Computed values

Q: What does transition-state theory on optB88-vdW//r2SCAN+rVV10 give for the reaction [C5H6O2]H* + Ti(NMe2)4 → [C5H6O2]Ti(NMe2)3* + HNMe2 (Ti(NMe2)4 = tetrakis(dimethylamido)titanium) at a full inhibitor layer of acetylacetone (enol) (bound by Hacac → C5H7O2* + ½ H2; 2.5 per nm²), less one molecule per cell, on bare Ru(0001) (1.57 nm² cell, gas at 10 Pa) (remark: not checked against measurements; with estimated vibrations)?
A: The log10(r_net / s⁻¹) per site at 150 °C, competing reactions neglected is 4.2, the log10(r_net / s⁻¹) per site at 250 °C, competing reactions neglected is 4.1 and the log10(r_net / s⁻¹) per site at 350 °C, competing reactions neglected is 3.0.

Task: estimate the transition-state theory on rev-vdW-DF2//r2SCAN+rVV10 result for the reaction Si2Cl6 → Si2Cl5* + Cl* at a full inhibitor layer of butanethiol (bound by BuSH → C4H9S* + ½ H2; 6.1 per nm²), less one molecule per cell, on clean Cu(111) (in-plane cell area 1.48 nm², pressure of the gas 10 Pa) (remark: not checked against measurements; the inhibitors move aside, over an unknown barrier; the product can fall back, so it assumes a further step that takes 1 s; with estimated vibrations).
Answer: log10(r_net / s⁻¹) per site at 250 °C, competing reactions neglected -26.1, log10(r_net / s⁻¹) per site at 400 °C, competing reactions neglected -23.1 and log10(r_net / s⁻¹) per site at 550 °C, competing reactions neglected -21.1

Task: estimate the transition-state theory on r2SCAN+rVV10 result for the reaction nPrCOOH → C4H7O2* + H* (by O-H scission, opening one of the surface's Si-O bonds; nPrCOOH = butanoic acid) on a-SiO2 with an OH site density of 4.1 sites/nm² (in-plane cell area 1.45 nm², pressure of the gas 10 Pa) (remark: this method missed its lab check on sticking probabilities; one patch of a glass that a learned potential made; the product can fall back, so it assumes a further step that takes 1 s; the slab has a lower form; with estimated vibrations).
Answer: log10(r_net / s⁻¹) per site at 150 °C, competing reactions neglected -5.3, log10(r_net / s⁻¹) per site at 250 °C, competing reactions neglected -6.6, log10(r_net / s⁻¹) per site at 350 °C, competing reactions neglected -7.9 and log10(r_net / s⁻¹) per site at 450 °C, competing reactions neglected -8.9

Q: What does transition-state theory on HSE06-D3(BJ)//r2SCAN+rVV10 give for the reaction O-[C3H9Si]* + Hf(NMe2)4 → O-Hf(NMe2)3* + [C3H9Si]NMe2 (Hf(NMe2)4 = tetrakis(dimethylamido)hafnium) at a full inhibitor layer of (dimethylamino)trimethylsilane (bound by SiMe3(NMe2) + H* → SiC3H9* + C2H7N; 2.0 per nm²) on β-Si3N4(0001) with surface group densities of 6.0 nm⁻² (OH) and 6.0 nm⁻² (NH) (in-plane cell area 1.50 nm², pressure of the gas 10 Pa) (remark: not checked against measurements; from a constrained structure, not a true saddle; the slab has a lower form; with estimated vibrations)?
A: The log10(r_net / s⁻¹) per site at 150 °C, competing reactions neglected is -26.8, the log10(r_net / s⁻¹) per site at 250 °C, competing reactions neglected is -22.2 and the log10(r_net / s⁻¹) per site at 350 °C, competing reactions neglected is -19.1.

Q: What does transition-state theory on r2SCAN+rVV10 give for the reaction MoO2Cl2 → MoO2Cl* + Cl* at a full inhibitor layer of butyltrihydroxysilane (bound by Si(nBu)(OH)3 → SiC4H11O3* + ½ H2; 5.6 per nm²) on bare TiN(100) slab (in-plane cell area 1.78 nm², pressure of the gas 10 Pa) (remark: not checked against measurements; from a constrained structure, not a true saddle; its electronic state is in doubt; the final products' energy is unknown; with estimated vibrations)?
A: The log10(r_net / s⁻¹) per site at 250 °C, competing reactions neglected is -51.8, the log10(r_net / s⁻¹) per site at 400 °C, competing reactions neglected is -40.7 and the log10(r_net / s⁻¹) per site at 550 °C, competing reactions neglected is -33.7.

Q: What does transition-state theory on r2SCAN+rVV10 give for the reaction [C2H5O]* + Mo(PhEt)2 → [C2H5O]Mo(PhEt)* + PhEt (Mo(PhEt)2 = bis(ethylbenzene)molybdenum) at a full inhibitor layer of ethanol (bound by EtOH → C2H5O* + ½ H2; 6.7 per nm²) on bare W(110) (1.48 nm² cell, gas at 10 Pa) (remark: not checked against measurements; from a constrained structure, not a true saddle; its electronic state is in doubt; the final products' energy is unknown; with estimated vibrations)?
A: The log10(r_net / s⁻¹) per site at 150 °C, competing reactions neglected is -61.0, the log10(r_net / s⁻¹) per site at 250 °C, competing reactions neglected is -49.9 and the log10(r_net / s⁻¹) per site at 350 °C, competing reactions neglected is -42.4.

Q: What does transition-state theory on r2SCAN+rVV10 give for the reaction [C4H11O3P]* + Ru(tmm)(CO)3 → [C4H11O3P]Ru(tmm)(CO)2* + CO (Ru(tmm)(CO)3 = tricarbonyl(trimethylenemethane)ruthenium) at a full inhibitor layer of butylphosphonic acid (bound by BuPO3H2 + OH* → PC4H10O3* + H2O; 4.5 per nm²), less one molecule per cell, on hydroxylated monoclinic ZrO2 (-111) surface with a bridging OH density of 4.5 nm⁻² (in-plane cell area 1.33 nm², pressure of the gas 10 Pa) (remark: not checked against measurements; from a constrained structure, not a true saddle; the reference layer relaxed to a lower form; with estimated vibrations)?
A: The log10(r_net / s⁻¹) per site at 150 °C, competing reactions neglected is -23.0, the log10(r_net / s⁻¹) per site at 250 °C, competing reactions neglected is -18.7 and the log10(r_net / s⁻¹) per site at 350 °C, competing reactions neglected is -15.7.

Task: estimate the transition-state theory on ωB97M-V//r2SCAN+rVV10 result for the reaction O-H* + AlMe3 → O-AlMe2* + CH4 (AlMe3 = trimethylaluminium) on a-HfO2 with an OH site density of 6.7 sites/nm² (in-plane cell area 1.19 nm², pressure of the gas 10 Pa) (remark: r2SCAN+rVV10 missed its lab check on sticking probabilities; one patch of a glass that a learned potential made).
Answer: log10(r_net / s⁻¹) per site at 150 °C, competing reactions neglected 4.5, log10(r_net / s⁻¹) per site at 250 °C, competing reactions neglected 4.4, log10(r_net / s⁻¹) per site at 350 °C, competing reactions neglected 4.4 and log10(r_net / s⁻¹) per site at 450 °C, competing reactions neglected 4.4

Task: estimate the transition-state theory on r2SCAN+rVV10 result for the reaction Ru(EtCp)(NC4H4) → C11H12NRu* + H* (by C-H scission; Ru(EtCp)(NC4H4) = (ethylcyclopentadienyl)(pyrrolyl)ruthenium) on clean Co(0001) (in-plane cell area 0.84 nm², pressure of the gas 10 Pa) (remark: this method missed its lab check on sticking probabilities; a higher saddle may lie on the way; assumes that the H is carried off; crowded by its periodic images; the adsorbed molecule has a nearly broken bond; with estimated vibrations).
Answer: log10(r_net / s⁻¹) per site at 150 °C, competing reactions neglected -1.9, log10(r_net / s⁻¹) per site at 250 °C, competing reactions neglected 1.1, log10(r_net / s⁻¹) per site at 350 °C, competing reactions neglected 3.1 and log10(r_net / s⁻¹) per site at 450 °C, competing reactions neglected 4.0

Task: estimate the transition-state theory on r2SCAN+rVV10 result for the reaction Si-H* + BuSH → Si-SBu* + H2 (BuSH = butanethiol) on Si(110) at 1 ML H coverage (one H on every top-layer Si) (in-plane cell area 1.25 nm², pressure of the gas 10 Pa) (remark: this method missed its lab check on sticking probabilities; with estimated vibrations).
Answer: log10(r_net / s⁻¹) per site at 150 °C, competing reactions neglected -17.0, log10(r_net / s⁻¹) per site at 250 °C, competing reactions neglected -13.9, log10(r_net / s⁻¹) per site at 350 °C, competing reactions neglected -11.7 and log10(r_net / s⁻¹) per site at 450 °C, competing reactions neglected -10.1

Task: estimate the transition-state theory on optB88-vdW//r2SCAN+rVV10 result for the reaction HfCl4 → HfCl3* + Cl* at a full inhibitor layer of (dimethylamino)trimethylsilane (bound by SiMe3(NMe2) → SiC5H14N* + ½ H2; 2.0 per nm²) on clean Mo(110) (in-plane cell area 1.54 nm², pressure of the gas 10 Pa) (remark: not checked against measurements; from a constrained structure, not a true saddle; other bonds change too; the inhibitors move aside, over an unknown barrier; the rate leaves out the wait in a deeper state, so may be far too fast; the top may be a constrained point on the way into the layer; with estimated vibrations).
Answer: log10(r_net / s⁻¹) per site at 150 °C, competing reactions neglected 1.4, log10(r_net / s⁻¹) per site at 250 °C, competing reactions neglected 0.5 and log10(r_net / s⁻¹) per site at 350 °C, competing reactions neglected -1.5

Q: What does transition-state theory on ωB97M-V//r2SCAN+rVV10 give for the reaction O-H* + Ru(tmm)(CO)3 → O-Ru(CO)3(tmm·H)* (Ru(tmm)(CO)3 = tricarbonyl(trimethylenemethane)ruthenium) at a full inhibitor layer of acetic acid (bound by AcOH + OH* → C2H3O2* + H2O; 5.4 per nm²), less one molecule per cell, on a-Al2O3 with an OH site density of 7.2 sites/nm² (in-plane cell area 1.11 nm², pressure of the gas 10 Pa) (remark: not checked against measurements; one patch of a glass that a learned potential made; the product can fall back, so it assumes a further step that takes 1 s; the reference layer relaxed to a lower form; the slab has a lower form; with estimated vibrations)?
A: The log10(r_net / s⁻¹) per site at 150 °C, competing reactions neglected is -22.0, the log10(r_net / s⁻¹) per site at 250 °C, competing reactions neglected is -20.5 and the log10(r_net / s⁻¹) per site at 350 °C, competing reactions neglected is -19.4.